r²SCAN predicts that monoclinic Ba4Bi5Pb2 in #10 has a N(E) within ~0.4 eV of EF of 0.469 states/eV per atom.